| Compound | Case | Functional | Remark | Result |
|---|---|---|---|---|
| hydroxylated α-cristobalite SiO2(101) (single silanols, 4.9 OH/nm²) | O atom (in C10H24N3O3W; bonded to H and O; accepting 2 H bonds from O, donating an H bond to O) of the adsorbed product of the step O-W(NtBu)2(NMe2)* + O3 → O-W(NtBu)2(NMeCH2-OOOH)* (earlier: W(NtBu)2(NMe2)2 binds at O-H and loses NMe2 as HNMe2), areal coverage of 0.61 per square nanometer | r2SCAN ΔSCF on r2SCAN+rVV10 geometries | its lab check passed, but had no case like this; the product may have lower forms; less sure, as electrons probably drifted into a level that the hole pulls down | O 1s core-level binding energy (CLBE, from the surface's pre-adsorption vacuum level, aligned to one measured peak) 539.26 eV; EB(O 1s) − EB(substrate O 1s) 1.29 eV; O 1s final-state shift vs. the substrate line -0.58 eV |
| bare hexagonal La2O3(0001) surface | surface O atom (bonded to 4 La; 0.8 Å below the adsorbate-free surface's top heavy atom) beside intact adsorbed acetic acid, areal coverage of 0.83 per square nanometer | PBEsol ΔSCF on r2SCAN+rVV10 geometries | its lab check passed, but had no case like this; at best metastable, as a reacted form is lower; a little less sure, as it converged slowly | O 1s core-level binding energy (CLBE, from the surface's pre-adsorption vacuum level, aligned to one measured peak) 533.33 eV |
| fluorinated wurtzite ZnO(10-10), with 11.9 F per nm² | surface O atom (bonded to 3 Zn, and to Zr of the adsorbate; 1.7 Å below the adsorbate-free surface's top heavy atom) beside reacted ZrCl4 (split into Cl3F2Zr (with F2 from the slab, on O and Zn) and Cl (on Zn)), coverage 0.75 per nm² | r2SCAN ΔSCF on r2SCAN+rVV10 geometries | its lab check passed, but had no case like this; the surface is metastable, as it has a lower form; other products may be lower | O 1s core-level binding energy (CLBE, from the surface's pre-adsorption vacuum level, aligned to one measured peak) 537.49 eV; EB(O 1s) − EB(substrate O 1s) 0.31 eV; initial-state component of the O 1s binding energy shift with respect to the substrate line 0.11 eV; O 1s final-state shift vs. the substrate line 0.20 eV |
| amorphous HfO2 with a surface OH density of 6.7 nm⁻² | surface O atom (bonded to 2 Hf; accepting an H bond from N; 1.3 Å below the adsorbate-free surface's top heavy atom) beside reacted Al(NMe2)3 (turned into C6H19AlN3 (with H from the slab, on Hf and O)), areal coverage of 0.84 per square nanometer | r2SCAN ΔSCF on r2SCAN+rVV10 geometries | its lab check passed, but had no case like this; one small patch, and a learned potential made the glass; other products may be lower | O 1s core-level binding energy (CLBE, from the surface's pre-adsorption vacuum level, aligned to one measured peak) 534.31 eV; EB(O 1s) − EB(substrate O 1s) -0.04 eV; initial-state component of the O 1s binding energy shift with respect to the substrate line -0.09 eV; O 1s final-state shift vs. the substrate line 0.05 eV |
| Ir(111) surface with a 1/4 ML (2×2) oxygen overlayer in fcc hollow sites | surface O atom (bonded to Ir, and to Si of the adsorbate; 0.8 Å above the adsorbate-free surface's top heavy atom) beside intact adsorbed SiCl2, areal coverage of 0.98 per square nanometer | RPBE ΔSCF on r2SCAN+rVV10 geometries | its lab check passed, but had no case like this; a bond of the surface opens | O 1s core-level binding energy (CLBE, Fermi-level reference, aligned to one measured peak) 529.23 eV |
| Mo(110)/amorphous Al2O3/Mo(110) with an excess of 6.2 O atoms nm⁻² | O atom (bonded to 4 Al at 1.79 to 2.27 Å; 3.5 Å from the defect's centre; 3.5 Å into the amorphous Al2O3 from the electrode's outer plane) at N on O's site (1.0 Å outside the electrode's outer plane) in a stack | LAK ΔSCF on r2SCAN geometries | atoms' shifts narrowly missed their lab check; one small model of the interface; the stack has a lower, rebuilt form; includes a wider rearrangement of the stack; atoms move off their sites; the oxide's binding energies are probably too high | O 1s core-electron binding energy (CEBE) from the Fermi level, with one-line calibration to experiment 532.03 eV |
| hydroxylated anatase TiO2(001) at a terminal OH coverage of 4.7 nm⁻² | O atom (bonded to C, and to Ti of the surface) of intact adsorbed MeCHO, areal coverage of 0.78 per square nanometer | HSE06 ΔSCF on r2SCAN+rVV10 geometries | the real surface's full reconstruction is left out; at best metastable, as a reacted form is lower; less sure, as electrons probably drifted into a level that the hole pulls down | O 1s core-level binding energy (CLBE, from the surface's pre-adsorption vacuum level, aligned to one measured peak) 538.43 eV; EB(O 1s) − EB(substrate O 1s) 2.67 eV |
| hydroxylated α-Al2O3(0001), with 15.3 bridging OH per nm² | surface O atom (bonded to 2 Al, and to Al of the adsorbate; level with the adsorbate-free surface's top heavy atom) beside the adsorbed product of the step O-AlMeCl* + O3 → O-AlCl(OOOMe)* (earlier: AlMe2Cl monomer binds at O-H and loses Me as CH4), coverage 0.73 per nm² | HSE06 ΔSCF on r2SCAN+rVV10 geometries | its lab check passed, but had no case like this; the product may have lower forms | O 1s core-level binding energy (CLBE, from the surface's pre-adsorption vacuum level, aligned to one measured peak) 534.01 eV; EB(O 1s) − EB(substrate O 1s) -0.14 eV |
| hydroxylated monoclinic ZrO2(-111) surface (4.5 bridging OH/nm²) | surface O atom (bonded to H and Zr; accepting an H bond from N; 0.4 Å above the adsorbate-free surface's top heavy atom) beside intact adsorbed BuNH2, areal coverage of 0.75 per square nanometer | PBEsol ΔSCF on r2SCAN+rVV10 geometries | its lab check passed, but had no case like this; a bond of the surface opens | O 1s core-level binding energy (CLBE, from the surface's pre-adsorption vacuum level, aligned to one measured peak) 535.63 eV; EB(O 1s) − EB(substrate O 1s) 0.80 eV |
| clean β-Ga2O3(010) surface | O atom (bonded to C, and to 2 Ga of the surface) of intact adsorbed HCOOH, areal coverage of 0.73 per square nanometer | r2SCAN ΔSCF on r2SCAN+rVV10 geometries | its lab check passed, but had no case like this; the surface is metastable, as it has a lower form; at best metastable, as a reacted form is lower; a bond of the surface opens | O 1s core-level binding energy (CLBE, from the surface's pre-adsorption vacuum level, aligned to one measured peak) 537.44 eV; EB(O 1s) − EB(substrate O 1s) 1.10 eV; initial-state component of the O 1s binding energy shift with respect to the substrate line 0.72 eV; O 1s final-state shift vs. the substrate line 0.38 eV |
| clean β-Si3N4(10-10) surface | O atom (in C2H3O2; bonded to C, and to Si of the surface; one of 2 alike) of reacted acetic acid (split into C2H3O2 (on Si) and H (on N)), areal coverage of 0.76 per square nanometer | r2SCAN ΔSCF on r2SCAN+rVV10 geometries | its lab check passed, but had no case like this; other products may be lower; less sure, as electrons probably drifted into a level that the hole pulls down | O 1s core-level binding energy (CLBE, from the surface's pre-adsorption vacuum level, aligned to one measured peak) 540.36 eV |
| bare Ru(0001) | O atom (bonded to H and P; one of 2 alike) of intact adsorbed BuPO3H2, coverage 0.63 per nm² | r2SCAN ΔSCF on r2SCAN+rVV10 geometries | its lab check passed, but had no case like this | O 1s core-level binding energy (CLBE, Fermi-level reference, aligned to one measured peak) 532.98 eV |
| hydroxylated bixbyite In2O3(111), with 3.4 bridging OH per nm² | surface O atom (bonded to H and In, and to Hf of the adsorbate; 0.5 Å above the adsorbate-free surface's top heavy atom) beside reacted Hf(NEtMe)4 (turned into C12H33HfN4 (with H from the slab, on O)), coverage 0.56 per nm² | HSE06 ΔSCF on r2SCAN+rVV10 geometries | its lab check passed, but had no case like this; other products may be lower | O 1s core-level binding energy (CLBE, from the surface's pre-adsorption vacuum level, aligned to one measured peak) 535.86 eV; EB(O 1s) − EB(substrate O 1s) 2.04 eV |
| clean Co(0001) surface | O atom (bonded to O, and to Co of the surface; one of 2 alike) of intact adsorbed O3, areal coverage of 1.19 per square nanometer | PBEsol ΔSCF on r2SCAN+rVV10 geometries | at best metastable, as a reacted form is lower | O 1s core-level binding energy (CLBE, Fermi-level reference, aligned to one measured peak) 530.81 eV |
| amorphous Ta2O5 with a surface OH density of 4.7 nm⁻² | surface O atom (bonded to Ta, and to Al of the adsorbate; 1.2 Å below the adsorbate-free surface's top heavy atom) beside the adsorbed product of the step O-H* + AlEt3 → O-AlEt2* + C2H6, areal coverage of 0.79 per square nanometer | r2SCAN ΔSCF on r2SCAN+rVV10 geometries | its lab check passed, but had no case like this; one small patch, and a learned potential made the glass; the surface is metastable, as it has a lower form; the product may have lower forms | O 1s core-level binding energy (CLBE, from the surface's pre-adsorption vacuum level, aligned to one measured peak) 534.63 eV; EB(O 1s) − EB(substrate O 1s) -0.60 eV; initial-state component of the O 1s binding energy shift with respect to the substrate line -0.86 eV; O 1s final-state shift vs. the substrate line 0.26 eV |
| monoclinic HfO2(010) between TiN(001) electrodes | added O atom (bonded to 5 Ti at 2.09 to 2.22 Å; 2.3 Å into the electrode from the electrode's outer plane) at interstitial O (2.3 Å into the electrode from the electrode's outer plane) in a stack | PBEsol ΔSCF on r2SCAN geometries | atoms' shifts narrowly missed their lab check; one small model of the interface; the stack has a lower, rebuilt form; includes a wider rearrangement of the stack; atoms move off their sites | O 1s core-electron binding energy (CEBE) from the Fermi level, with one-line calibration to experiment 531.05 eV |
| AlN(0001) surface with 3/4 of the topmost Al atoms terminated by OH and the remaining 1/4 by H2O | surface O atom (bonded to H and Al; accepting an H bond from O; level with the adsorbate-free surface's top heavy atom; one of 2 alike) beside reacted Hf(NMe2)4 (turned into C8H26HfN4 (with H2 from the slab, on O)), areal coverage of 1.00 per square nanometer | PBEsol ΔSCF on r2SCAN+rVV10 geometries | its lab check passed, but had no case like this; the slab has an unscreened polarization field; the surface is metastable, as it has a lower form; the slab's own field lowers the top's lines by roughly 0.55 eV against the substrate's; other products may be lower | O 1s core-level binding energy (CLBE, from the surface's pre-adsorption vacuum level, aligned to one measured peak) 535.93 eV |
| clean Pt(111) surface | O atom (in CO; bonded to C) of the adsorbed product of the step CCTBA → CO* + C11H10Co2O5* (CCTBA dissociates at its Co-C bond), areal coverage of 0.94 per square nanometer | PBEsol ΔSCF on r2SCAN+rVV10 geometries | its lab check passed, but had no case like this; the program warned about the relaxation's electronic state; the product may have lower forms | O 1s core-level binding energy (CLBE, Fermi-level reference, aligned to one measured peak) 530.48 eV |
| hydroxylated MgO(111), with 13.1 bridging OH per nm² | surface O atom (bonded to 3 Mg, and to Mg of the adsorbate; level with the adsorbate-free surface's top heavy atom) beside the adsorbed product of the step O-Mg(C5H5)* + O3 → O-Mg(C5H5O3)* (earlier: MgCp2 binds at O-H and loses Cp as CpH), coverage 1.09 per nm² | PBEsol ΔSCF on r2SCAN+rVV10 geometries | its lab check passed, but had no case like this; the product may have lower forms | O 1s core-level binding energy (CLBE, from the surface's pre-adsorption vacuum level, aligned to one measured peak) 531.55 eV; EB(O 1s) − EB(substrate O 1s) -0.82 eV |
| Si(110), with one H on each top Si atom | O atom (in C5H3F6O2; bonded to H and C; donating an H bond to O) of reacted hexafluoroacetylacetone (enol) (turned into C5H3F6O2 (with H from the slab, on Si)), coverage 0.80 per nm² | r2SCAN ΔSCF on r2SCAN+rVV10 geometries | its lab check passed, but had no case like this; other products may be lower | O 1s core-level binding energy (CLBE, from the surface's pre-adsorption vacuum level, aligned to one measured peak) 538.42 eV |